{"formula": "an NbOI2-type monolayer of NbOI2", "case": "at +2% strain along the halogen-bridged axis with the other axis held, relaxed from a polar start", "xc": "LDA", "remark": "not checked against measurements; it has no polar well", "lattice constant along the metal-oxygen chain axis [Å]": 3.834, "unit-cell length along the halogen-bridged direction [Å]": 7.550, "thickness t between the top and bottom planes of atoms [Å]": 4.50, "metal–metal dimerization (long minus short M–M distance across the halogen bridges) [Å]": 1.263, "σ_2D along the metal–oxygen chains (tensile > 0) [N/m]": 0.03, "2D stress parallel to the halogen-bridged axis (+ = tension) [N/m]": 1.33}
{"formula": "monoclinic HfO₂(010) film contacted on both sides by Mo(110)", "case": "Mo atom (bonded to 2 O at 2.16 to 2.27 Å and 9 Mo at 2.66 to 3.24 Å; bonded to the added O; in the electrode's outer plane) at interstitial O (1.5 Å outside the electrode's outer plane) in a stack", "xc": "LAK ΔSCF on r2SCAN geometries", "remark": "atoms' shifts narrowly missed their lab check; one small model of the interface", "Mo 3d5/2 XPS peak position in binding energy (EF = 0, calibrated to one measured peak) [eV]": 228.38, "Mo 3d core-level shift relative to the mean binding energy inside the defect-free electrode [eV]": 0.20}
{"formula": "AlN", "case": "substitutional C impurity at the N site, q = +5, C relaxed into a vacancy–C_i-like complex, phonon–electron scattering omitted, n_def = 1 × 10^20 cm^-3", "xc": "HSE06 (partly with r2SCAN force constants) + T-matrix and Boltzmann transport", "remark": "the same calculation in r2SCAN missed its lab check on dopants that give free carriers; the force constants are rough", "average mass-only phonon-defect scattering rate at 2 THz [ns⁻¹]": 0.00061, "average mass-only phonon-defect scattering rate at 3 THz [ns⁻¹]": 0.0030, "average mass-only phonon-defect scattering rate at 4 THz [ns⁻¹]": 0.0095, "average mass-only phonon-defect scattering rate at 6 THz [ns⁻¹]": 0.052, "average mass-only phonon-defect scattering rate at 8 THz [ns⁻¹]": 0.25, "average mass-only phonon-defect scattering rate at 12 THz [ns⁻¹]": 0.16}
{"formula": "InSb (F-43m) with Cd on 1.56% of the In sites (2.3×10²⁰ cm⁻³)", "case": "periodic array of neutral dopants, at the undoped r2SCAN+rVV10 lattice, no spin-orbit coupling", "xc": "TASK on r2SCAN geometries", "remark": "the same calculation in HSE06 missed its lab check", "increase in the optical gap ΔEg,opt (undoped host, rigid bands, equal hole density) [eV]": 0.271, "hole optical mass from rigid-band filling of the pure host to the same carrier concentration [m_0]": 0.352, "unscreened plasma energy of the undoped host in the rigid-band approximation at the same hole concentration [eV]": 0.939}
{"formula": "bare Ti(0001) slab", "case": "surface Ti atom (bonded to 9 Ti, and to O of the adsorbate; level with the adsorbate-free surface's top heavy atom; one of 3 alike) beside reacted acetic acid (split into C2H3O (on Ti) and OH (on Ti)), at a coverage of 0.84/nm²", "xc": "PBEsol ΔSCF on r2SCAN+rVV10 geometries", "remark": "its lab check passed, but had no case like this; other products may be lower", "BE(Ti 2p3/2) relative to the Fermi edge with single-line experimental calibration [eV]": 453.82, "Ti 2p3/2 BE shift from the substrate signal [eV]": 0.09}
{"formula": "gaseous Mo(C2H4)", "case": "name: (ethylene)molybdenum", "xc": "binary-encounter-Bethe (BEB) theory on G0W0 levels//ωB97X-D3(BJ)", "remark": "not checked against measurements", "ionization rate constant Kiz for Maxwellian electrons at Te = 2 eV [m³/s]": 1.8e-15, "ionization rate constant Kiz for Maxwellian electrons at Te = 3 eV [m³/s]": 8.9e-15, "ionization rate constant Kiz for Maxwellian electrons at Te = 5 eV [m³/s]": 3.8e-14, "ionization rate constant Kiz for Maxwellian electrons at Te = 10 eV [m³/s]": 1.4e-13}
{"formula": "SiO₂(101) (α-cristobalite, 4.9 single silanols/nm²)", "case": "band of the bend of OH bonded to Hf and Si (mixed with the Si-O stretch of OH bonded to Si; bend of OH bonded to Si; the higher in wavenumber of 2 such; 2 modes per cell) at the reacting site before the step Hf-O-H* + HfCl4 → Hf-O-HfCl3* + HCl (earlier: HfCl4 binds at O-H and loses Cl as HCl, then H2O replaces the grafted group's Cl with OH, releasing HCl (three times)), A_cell = 1.6 nm²", "xc": "r2SCAN+rVV10", "remark": "such values missed their lab check in r2SCAN+rVV10", "ω_harm (intensity-weighted mean) [cm⁻¹]": 1004}
{"formula": "unsupported (111) nanosheet of 5 cation layers taken from the cubic P4̄3m polymorph of ZrO₂", "case": "ε = -4.5% (in-plane biaxial), bare faces, constrained to its symmetry", "xc": "r2SCAN+rVV10", "remark": "not checked against measurements; keeps its phase only while its symmetry is held", "average bond length d_avg in cation layer 1 counted from the face on the positive side of the polarization [Å]": 2.157, "average bond length d_avg in cation layer 2 counted from the face on the positive side of the polarization [Å]": 2.152, "average bond length d_avg in cation layer 3 counted from the face on the positive side of the polarization [Å]": 2.154, "average bond length d_avg in cation layer 4 counted from the face on the positive side of the polarization [Å]": 2.152, "average bond length d_avg in cation layer 5 counted from the face on the positive side of the polarization [Å]": 2.168}
{"formula": "dissociation of adsorbed MoBr₄ into MoBr₃* and Br* on Si-terminated Mo₅Si₃(110)", "xc": "harmonic transition-state theory on optB88-vdW//rev-vdW-DF2", "remark": "the same calculation in rev-vdW-DF2 missed its lab check on barriers; it probably has a faster way to split; no saddle was found on the path", "log10(k1/s⁻¹), forward step, T = 200 °C": 8.5, "log10(k1/s⁻¹), forward step, T = 300 °C": 9.3, "log10(k1/s⁻¹), forward step, T = 400 °C": 9.9, "log10 of the reverse rate coefficient in s⁻¹ per surface site at 300 °C, for unit coverages of the reacting species": -8.5, "common logarithm of the reaction probability per molecule striking the surface from the gas at 300 °C": 0.0}
{"formula": "a shorted capacitor of wurtzite Al0.67Sc0.33N (0001) between Mo(110) electrodes", "case": "8 cation planes thick, ordered alloy with zigzag chains of the rarer cation, bcc Mo strained to fit the film, single domain, with Mg in place of all the outermost cations at its top interface, polarized toward the top interface", "xc": "RPBE on r2SCAN+rVV10 geometries", "remark": "not checked against measurements; an interface reacted", "change in the top electron barrier on going from the stoichiometric to the off-stoichiometric interface [eV]": -0.38}
{"formula": "cleavage of MoO₂Cl₂* into MoO₂Cl* + Cl* on a tetragonal MoSi₂(112) slab terminated by Si and pre-covered by 6.5 CH₃ per nm²", "case": "lateral cell area: 1.24 nm²", "xc": "optB88-vdW//rev-vdW-DF2", "remark": "the same calculation in rev-vdW-DF2 missed its lab check on clean surfaces' barriers; the layer has a lower arrangement that the search missed; the surface itself rearranges; the layer rearranges into a higher form than its reference, and a lower one may exist; may include a further rebuilding of the surface", "ETS − E(gas-phase reactant) [eV]": -2.52, "ETS(covered) − ETS(clean), both relative to the gas phase [eV]": 0.29}
{"formula": "GaN(10-10), with one NH2 on each top Ga and one H on each top N", "case": "Cl atom (bonded to Hf; accepting an H bond from N; one of 2 alike) of intact adsorbed HfCl4, coverage 1.01 per nm²", "xc": "HSE06 ΔSCF on r2SCAN+rVV10 geometries", "remark": "its lab check passed, but had no case like this", "Cl 2p3/2 binding energy (referenced to the vacuum level of the adsorbate-free surface, calibrated to one measured line) [eV]": 202.74}
{"formula": "hydroxylated anatase TiO2(001), with 4.7 terminal OH per nm²", "case": "reaction O-Ti(NMe2)3* → O-Ti(NMe2)(NMeCH2)* + HNMe2 (hydrogen transfer between ligands; following O-H* + Ti(NMe2)4 → O-Ti(NMe2)3* + HNMe2; the grafted Ti is bonded to one O of the surface), 1.28 nm² cell", "xc": "r2SCAN+rVV10", "remark": "the starting surface has a lower form", "ΔE_ZPE of activation [eV]": -0.11, "change in zero-point energy on reaction to the separated products [eV]": -0.06}
{"formula": "Co_i in amorphous Na₂Si₂O₅", "case": "total cell charge 0, mean over cells of the lowest-energy site", "xc": "r2SCAN+rVV10 on r2SCAN geometries", "remark": "not checked against measurements; a learned potential made the glass", "E_sol vs. bulk Co [eV]": 2.73, "solution energy relative to an isolated Co atom [eV]": -2.16}
{"formula": "the reaction Mo(CH2CHCHCH2)3* → Mo(CH2CHCHCH2)2(CH2CHCHCH)* + H* on Mo(110) precovered with 11.4 H per nm²", "case": "1.75 nm² cell", "xc": "optB88-vdW//rev-vdW-DF2", "remark": "the same calculation in rev-vdW-DF2 missed its lab check on clean surfaces' barriers; the barrier may be far too high, as the path may not begin at the reactant's lowest pose; the clean surface was searched harder than the layer", "ETS(covered) − ETS(clean), both relative to the gas phase [eV]": 4.25}
{"formula": "ClF₃ on clean Al(111)", "case": "coverage 0.91 per nm², reacted: split into Cl (on Al) and 3 × F (on Al), 3 Cl-F bonds opened", "xc": "r2SCAN+rVV10", "non-local van der Waals contribution to the adsorption energy [eV]": -0.16}
{"formula": "monoclinic Ga₂O₃", "case": "Ca-Fe pair (Ca_Ga–Fe_Ga), charge +1, spin 3/2, on the Ga site with 6 O at a mean 2.00 Å and the Ga site with 6 O at a mean 2.00 Å, about C1 symmetry, nucleus: O with 1 Fe at 1.83 Å and 2 Ga at 1.90 to 2.02 Å, 1.83 Å from the atom with the most spin", "xc": "HSE06", "remark": "the ground state is unsure", "smallest-magnitude principal value of the ¹⁷O hyperfine tensor [MHz]": -6.84, "¹⁷O principal hyperfine coupling constant (middle by magnitude) [MHz]": 6.88, "largest-magnitude principal value of the ¹⁷O hyperfine tensor [MHz]": -20.2, "core correction A1c to the ¹⁷O Fermi-contact hyperfine coupling [MHz]": 1.23}
{"formula": "a single Au adatom at an A step (with a square microfacet) of Zn(0001)", "xc": "transition-state theory on RPBE with r2SCAN+rVV10's prefactor", "remark": "the same calculation in r2SCAN+rVV10 missed its lab check on barriers; only a scale, as the barrier is under 3 kT", "adatom jump rate per path on the terrace at 250 °C [s⁻¹]": 8e+10, "adatom jump rate per path on the terrace at 400 °C [s⁻¹]": 1.5e+11}
{"formula": "acid-assisted (H₃O⁺) Si–N bond breaking by H2O at SiF₂-NH in the Si3N4 model ring SiF₂NH(SiH₂NH) in aqueous medium", "case": "3 extra explicit H2O, [etchant] = 1 M, direct route, no adduct", "xc": "DLPNO-CCSD(T)/CBS//B3LYP-D4 plus ωB97M-V/SMD solvation", "remark": "this method missed its lab check; rough, as its top isn't a saddle; ωB97M-V's Si-N barriers are far below those from measured etch rates", "maximum Gibbs energy rise from the reactants or any minimum to a later transition state at 25 °C [kJ mol⁻¹]": 39.0, "log10 of the Eyring rate constant per bond (s⁻¹) at 25 °C and 1 M etchant": 6.0}
{"formula": "Ta₂AlC", "sg": "P6₃/mmc, #194", "case": "substitutional Hf impurity at the Al site", "xc": "r2SCAN", "remark": "not checked against measurements", "Hf impurity formation energy, referenced to bulk Hf and bulk Al [eV]": 0.74}
{"formula": "unsupported (101) nanosheet comprising 6 cationic layers of t-Hf₀.₅Zr₀.₅O₂ (P42/nmc)", "case": "indexed on a 3.6 × 3.6 × 5.2 Å cell, Hf and Zr in alternate planes, bare, 2 Dy for Hf and 1 O vacancy per 45 Å² cell, dopants in the second cation layer", "xc": "r2SCAN+rVV10", "remark": "not checked against measurements; the k-mesh can miss a band edge; 4f levels left out", "vacuum level on the side nearer the dopants minus the valence band edge energy [eV]": 6.03, "ionization energy I of the face farther from the dopants [eV]": 7.14, "EA (surface nearest the dopants) [eV]": 1.99, "electron affinity (EA) at the face farther from the dopants [eV]": 3.10, "calculated energy band gap (counting any surface states) [eV]": 4.0}
{"formula": "MoN", "sg": "Pnma", "case": "Os migration by the vacancy mechanism, on Mo's site, paired with a vacancy of Mo, axes b < c < a", "xc": "r2SCAN", "remark": "this method missed its lab check; the perfect host can distort, which makes this less sure", "Ea for diffusion at constant cv [eV]": 2.49}
{"formula": "F_1 on Pd(100)", "xc": "PBEsol", "minimum adatom–Pd distance in the ground-state adsorption geometry [Å]": 2.09, "zad − z_top(clean) at the lowest-energy site [Å]": 1.58, "Bader charge in the ground-state adsorption site [e]": -0.59, "adatom local spin magnetic moment, magnitude, by Hirshfeld analysis at the energetically most favourable site [μB]": 0.00}
{"formula": "amorphous In-Zn-O with In:Zn = 1:1", "case": "Zn atom (bonded to 4 O; 3.08 Å from the defect) at an O vacancy holding one H (charge +1; as H on metal; the missing O was bonded to 1 In and 3 Zn; nearest metals In at 1.8 Å, Zn at 2.1 Å, Zn at 2.3 Å, Zn at 3.1 Å and Zn at 3.3 Å)", "xc": "LAK on r2SCAN geometries", "remark": "such values missed their lab check; a learned potential made the glass; includes a lasting rearrangement of the glass", "C_Q(⁶⁷Zn) [MHz]": 51.5}
{"formula": "alpha-As₂Se₃", "case": "substitutional Pt impurity at the As site, Wyckoff position 4e, coordinated by 3 Se at 2.42 Å on average", "xc": "DD-RSH-CAM", "zero-phonon line energy E_ZPL for capture of a hole by the defect with charge -1 [eV]": 1.28, "relaxation energy for hole capture in charge state -1 [eV]": 0.52, "mean phonon energy Eph for capture of a hole by the -1 charge state [meV]": 11, "Huang–Rhys factor S (lower bound, hole capture, q = -1)": 48.8, "classical hole capture barrier from the configuration coordinate diagram (initial charge -1) [eV]": 0.28, "Eem (radiative h⁺ capture, initial charge -1) [eV]": 0.76}
{"formula": "Al(dmap)I2 adsorbed on Al-terminated NiAl(100)", "case": "dmap: 1-dimethylamino-2-propoxide", "xc": "rev-vdW-DF2", "remark": "this method missed its lab check on binding energies; some starts fell apart, so it may be short-lived", "free energy of adsorption with harmonic vibrational contributions at 200 °C and 10 Pa [eV]": -1.46, "free energy of adsorption with harmonic vibrational contributions at 300 °C and 10 Pa [eV]": -1.16, "free energy of adsorption with harmonic vibrational contributions at 400 °C and 10 Pa [eV]": -0.86}
{"formula": "the gas-phase ligand exchange Ta(CH3)2F3 + Al(CH3)3 → Ta(CH3)3F2 + Al(CH3)2F", "xc": "collision-limit rate theory on PW6B95-D3(BJ)//ωB97X-D3(BJ)", "remark": "not checked against measurements; no saddle was found, and the real rate may be far lower", "upper bound on log10(k∞/cm³ molecule⁻¹ s⁻¹) at 100 °C": -9.5, "upper bound on log10(k∞/cm³ molecule⁻¹ s⁻¹) at 200 °C": -9.5, "upper bound on log10(k∞/cm³ molecule⁻¹ s⁻¹) at 300 °C": -9.4, "upper bound on log10(k∞/cm³ molecule⁻¹ s⁻¹) at 400 °C": -9.4}
{"formula": "InGaZnO4 (R3m) with La on 11.1% of the Zn sites (1.4×10²¹ cm⁻³)", "case": "crystal with Ga and Zn in separate layers, periodic array of neutral dopants, at the undoped r2SCAN lattice, no spin-orbit coupling", "xc": "r2SCAN", "remark": "the same calculation in HSE06 missed its lab check", "cc component of the optical mass tensor for undoped host bands rigidly filled to the same electron density [m_0]": 0.519, "conductivity effective mass perpendicular to c (pristine host, rigid-band model, same electron density) [m_0]": 0.444}
{"formula": "O interstitial in amorphous In-Ga-Zn-O (In:Ga:Zn = 3:1:2)", "case": "site whose relaxed q = 0 state is a peroxy group, bonds in Å: first O to Zn 1.99, In 2.29 and In 2.36, second O to In 2.15 and 2.48", "xc": "r2SCAN", "remark": "a learned potential made the glass; not checked against measurements, and a related check on crystals missed; a single hole may be bound too weakly; one site in one model", "U_eff [eV]": -0.04}
{"formula": "ordered AlSb₀.₅As₀.₅", "sg": "P4̄m2, #115", "case": "Ta at an interstitial site, chemically ordered alloy", "xc": "r2SCAN+rVV10 with HSE06 band edges", "remark": "a lower state may be missing; spin-orbit coupling matters here, and is left out; less sure for a partly filled d or f shell", "(+/2+) CTL above the VBM [eV]": 0.77, "(+/2+) CTL below the CBM [eV]": 0.57, "(0/+) CTL above the VBM [eV]": 1.19, "(0/+) CTL below the CBM [eV]": 0.15}
{"formula": "single Al adatom on Si(100)-(2×1), with one OH and one H on each dimer, and every OH on the same side of the row", "xc": "transition-state theory on PBEsol with r2SCAN+rVV10's prefactor", "remark": "the same calculation in r2SCAN+rVV10 missed its lab check on barriers; the adatom is only metastable, as it can react with the surface; the search for paths was incomplete", "hopping rate per path in the second easiest direction at 25 °C [s⁻¹]": 0.14, "hopping rate per path in the second easiest direction at 100 °C [s⁻¹]": 84, "hopping rate per path in the second easiest direction at 250 °C [s⁻¹]": 130000, "hopping rate per path in the second easiest direction at 400 °C [s⁻¹]": 7.6e+06}
{"formula": "c-BN", "case": "Mg-Mg pair (Mg_B–Mg_B), charge -1, spin 1/2, about C2v symmetry, nucleus: N with 4 B at 1.55 to 1.57 Å, 5.15 Å from the atom with the most spin, mean of 2 alike", "xc": "r2SCAN on HSE06 geometries", "¹⁴N quadrupole coupling constant e²qQ/h [MHz]": -0.22, "∫(ρ↑ − ρ↓) dV over the atom's Voronoi cell [electrons]": 0.016}